- gas-phase reaction ScCp2(OSiMe3) → ScCp2 + OSiMe3: ωB97M(2)//PBE0-D3(BJ) (remark: not checked against measurements) bond dissociation enthalpy at 298 K 531.2 kJ/mol
- gaseous RhCl, name: rhodium monochloride: PBE0-D3(BJ)//ωB97X-D3(BJ) (remark: the singlet is spin-contaminated, so the true gap is probably about twice this) electronic energy of the singlet relative to the triplet 0.29 eV
- bare rutile SnO2(110), reaction Sn* + 2 BF3(g) → [2 B in Sn's place, with 2 F adsorbed]* + SnF4(g) at a top Sn atom (originally bonded to 5 O), 1.29 nm² cell: rev-vdW-DF2//r2SCAN+rVV10 (remark: not checked against measurements; sensitive to the slab's thickness; the new atom lies far from the old one's site) reaction energy of the conversion 0.84 eV
- a-In-Ga-O (cation ratio In:Ga = 1:1), O atom (bonded to 1 In and 2 Ga; 2.71 Å from the defect) at an O vacancy holding one H (charge +1; as H on metal; the missing O was bonded to 1 In and 2 Ga; nearest metals Ga at 1.7 Å, In at 2.2 Å, Ga at 2.8 Å, In at 3.4 Å and Ga at 3.6 Å): HSE06 on r2SCAN geometries (remark: such values missed their lab check; a learned potential made the glass; includes a lasting rearrangement of the glass) quadrupole coupling C_Q of ¹⁷O 4.80 MHz
- the reaction SiH2I* → SiH2* + I* on Si-terminated TaSi2(10-12): harmonic transition-state theory on optB88-vdW//rev-vdW-DF2 (remark: the same calculation in rev-vdW-DF2 missed its lab check on barriers; the surface itself rearranges) log10 of the backward rate constant in s⁻¹ (300 °C, per site at unit coverages) 4.9
- HfN (Fm$\bar{3}$m, no. 225), O interstitial migration, at the energy maximum along the 3D migration pathway, 4 Hf and 2 N around O, host N pushed off regular sites: DFT (r2SCAN) (remark: rough, from a coarse k-mesh) relaxation volume 14.7 Å³
- amorphous InGaZnO4, O atom (bonded to 2 In and 1 Zn; to 2 In, 1 Ga and 1 Zn without the defect; 2.57 Å from the defect) at an O vacancy holding one H (charge +1; as H on metal; the missing O was bonded to 1 In, 1 Ga and 2 Zn; nearest metals Ga at 1.9 Å, Zn at 2.3 Å, Zn at 2.4 Å, In at 2.5 Å and Zn at 3.2 Å): HSE06 on r2SCAN geometries (remark: such values missed their lab check; a learned potential made the glass) quadrupole coupling C_Q of ¹⁷O 3.82 MHz
- the reaction HI* → H* + I* on Mo(111): RPBE//rev-vdW-DF2 (remark: not checked against measurements) reaction energy (each species adsorbed separately) -2.45 eV
- the reaction CH3C* → CH2C* + H* on Si-terminated Mo5Si3(110): rev-vdW-DF2 (remark: not checked against measurements) reaction energy (each species adsorbed separately) 0.05 eV
- NH on fluorinated α-Al$_{2}$O$_{3}$(0001) with 15.3 bridging F/nm², molecular adsorption, coverage 0.73 nm⁻²: r2SCAN+rVV10 (remark: at best metastable, as a reacted form is lower in r2SCAN+rVV10) deformation energy of the surface 0.00 eV, deformation energy of the adsorbate 0.00 eV, interaction energy of the deformed adsorbate and surface -0.11 eV, nonlocal dispersion term of the adsorption energy -0.07 eV, zero-point energy change on adsorption 0.03 eV, highest harmonic wavenumber of the adsorbate 3264 cm-1
- SiC (polytype 3C, space group F-43m, dopant Te, Si-site dopant occupancy 6.25%, concentration 3.0×10²¹ cm⁻³), periodically doped with neutral impurities, r2SCAN cell parameters from before doping, excluding SOC: HSE06 on r2SCAN geometries (remark: not checked against measurements) band velocity relative to the undoped band's (corrected for the array's band folding, at the Fermi surface) 0.99, spectral weight kept by the unfolded band (at the Fermi surface) 94 %, share of the band on Te (at the Fermi surface) 21 %, share of the band on the replaced atom before doping (at the Fermi surface) 4.9 %
- gas-phase reaction SnH3(NHtBu) → SnH2 + tBuNH2: PBE0-D3(BJ) magnitude of the transition state's imaginary frequency 1370 cm-1, Sn-H distance in the transition state (breaking bond) 1.784 Å, Sn-N distance in the transition state (breaking bond) 2.170 Å, N-H distance in the transition state (forming bond) 1.594 Å
- pristine MgO (100) facet, Cl atom (bonded to Zr, and to Mg of the surface; one of 4 alike) of intact adsorbed ZrCl4, 0.71 nm⁻² coverage: r2SCAN ΔSCF on r2SCAN+rVV10 geometries (remark: not checked against measurements; a bond of the surface opens) core-level Cl 2p3/2 binding-energy shift (relative to Cl bonded to Zr in gaseous ZrCl4) -2.56 eV, initial-state part of the Cl 2p3/2 shift (relative to Cl bonded to Zr in gaseous ZrCl4) -1.67 eV, final-state (screening) part of the Cl 2p3/2 shift (relative to Cl bonded to Zr in gaseous ZrCl4) -0.89 eV
- the reaction Al(C2H5)2(dmap)* → Al(C2H5)(dmap)* + C2H5* on Al-terminated θ-CuAl2(001), dmap: 1-dimethylamino-2-propoxide: rev-vdW-DF2 (remark: this method puts whole depositions too far uphill) reaction energy (each species adsorbed separately) -0.15 eV
- interstitial oxygen impurity just beneath the (110) face of copper, most stable subsurface site at depths of 2.15 to 4.3 Å, 1.8 O per nm²: BEEF-vdW on rescaled rev-vdW-DF2 geometries (remark: the same calculation in rev-vdW-DF2 missed its lab check on pure metals) absorption energy (O taken from gaseous H2O minus H2, negative if exothermic) 2.44 eV, energy relative to O on the surface 1.67 eV
- Si$_{2}$H$_{6}$* → SiH$_{3}$SiH$_{2}$* + H* on Mo-precovered, Si-terminated tetragonal MoSi$_{2}$(112) (19.4 Mo/nm²), surface cell area 1.24 nm²: RPBE//rev-vdW-DF2 (remark: the surface itself rearranges; the layer rearranges into a lower form than its reference; only an estimate, as no saddle converged) energy of the transition state relative to the gas-phase reactant -2.65 eV